When TaMo₃ (#123) is calculated with r²SCAN, the elastic tensor component C13 is 158.1 GPa, the elastic tensor component C33 is 451.4 GPa, the elastic tensor component C44 is 94.74 GPa, the Poisson's ratio (Voigt–Reuss–Hill average) is 0.309, the longitudinal wave velocity of the polycrystalline aggregate is 5.822 km s⁻¹ and the v_t (polycrystal) is 3.059 km s⁻¹.

We ran HSE06 on CaMn₂As₂ (#164) (+3% equibiaxial strain in (0001)) (remark: not the ground state) and found that its lowest ω_opt(Γ) (< 0 if imaginary) is 90.63 cm^-1.

We ran PBEsol+DMFT on Fe₂C (#140) (keeping the Fe₂B lattice) and found that its highest long-lived on-site d-electron moment in the paramagnetic (PM) phase is 1.175 Bohr magnetons, its instantaneous d-shell moment (maximum over sites) is 2.096 Bohr magnetons and its ratio of the quasiparticle effective mass to the band mass is 2.604.

When ZrWGe₂Si₂ (#12) is calculated with AM05, the DOS within ~0.2 eV of E_F is 0.299 states/eV per atom.

We ran revTPSS on LaPt₄Pd (#216) and found that its formation energy is -0.62 eV per atom.

We ran HSE06 on In₅Al₂As₇ (#160) and found that its effective mass of electrons is 0.05 m_0.

When PtSi2 (Fm-3m) is calculated with r²SCAN, the DOS within ~0.2 eV of E_F is 0.223 states/eV per atom.

When BaMgSe₂O₆ (#148) is calculated with PBEsol, the ε_s is 13.6.

We ran r²SCAN on Mg₂CdZnO₄ (#8) ((001) biaxial strain, ε_∥ = +1%, ε_⊥ = 0) (remark: without LO-TO splitting) and found that its highest Γ-point phonon frequency is 554 cm^-1.

When TaPd₂ (#63) (-0.8% equibiaxial strain in (001)) is calculated with HSE06, the calculated E_g is 0.00 eV.

When Ba₂SrZn (#123) is calculated with PBEsol, the directionally averaged resistivity–mean free path product is 19.72 10⁻¹⁶ Ω m², the ab-plane ρ × λ is 17.61 10⁻¹⁶ Ω m², the out-of-plane (c-axis) ρλ product is 25.93 10⁻¹⁶ Ω m², the Poisson's ratio (Voigt–Reuss–Hill average) is 0.221, the longitudinal wave velocity of the polycrystalline aggregate is 2.628 km s⁻¹ and the v_t (polycrystal) is 1.573 km s⁻¹.

When Hf₃Si₂ (#127) is calculated with MS-PBEl, the volume per atom is 17.8 Å^3/atom.

We ran PBEsol on Pb2HfTiSe6 (P-1) and found that its Debye temperature derived from elastic moduli is 158.0 K.

When HfNb3PdIn (P1) is calculated with PET-OMat-S (machine-learned potential) (remark: doubtful: the cell and its end members may not have kept one structure), the energy of mixing ΔE_mix (reference states: Nb₄PdIn and Hf₄PdIn, both in space group Cmmm) is 30.57 meV/atom.

We ran PBEsol on Ag2CdGeSeS3 (Cm) and found that its formation energy is -0.32 eV per atom.

When Ti₃Ru₄Cu (#166) (keeping the Ti₃Ru₄Al lattice) is calculated with HSE06, the calculated E_g is 0.00 eV.

We ran r²SCAN on LaCu4In (F-43m) (+2% biaxial strain in the (001) plane) and found that its strain-induced change in total energy is 4.993 meV/atom and its avg. in-plane stress (+ = tension) is 2.290 GPa.

We ran CAM-B3LYP on delafossite CuAlO₂ (#166) and found that its calculated minimum vertical band gap is 7.186 eV.

We ran HISS on HgSn₃Te₃Se (#38) (keeping the PbSn₃Te₃Se lattice) and found that its DOS within ~0.2 eV of E_F is 0.016 states/eV per atom.

We ran PET-OMat-S (machine-learned potential) on Ta₂SiB (#194) (remark: without LO-TO splitting) and found that its highest Γ-point phonon frequency is 659 cm^-1.

We ran vdW-DF3-opt2 on ordered Ga₀.₅Al₀.₅Sb (#160) (1 GPa) and found that its calculated E_g is 0.24 eV.

We ran PBEsol on TaRuRhNi (#47) and found that its bulk resistivity at room temperature is 14.8 μΩ-cm.

When WTi3CN (Amm2) is calculated with vdW-DF, the DOS within ~0.2 eV of E_F is 0.559 states/eV per atom.

We ran HSE06 on ZrNbAl (#194) and found that its K_0 is 139 GPa.